monoclinic HfO₂ [P2₁/c, monoclinic], V(Hf)-S(O), charge -1, spin 1/2, on the O site with 3 Hf at a mean 2.08 Å, about C1 symmetry, nucleus: S with 1 O at 1.61 Å and 2 Hf at 2.77 to 3.30 Å, part of the defect and with the most spin; PBEsol on HSE06 geometries (remark: this charge is never the stable one; the isotropic part lacks core polarization); ³³S Fermi contact hyperfine coupling: 27.2 MHz; anisotropic ³³S hyperfine parameter b (A∥ = a + 2b): 64.5 MHz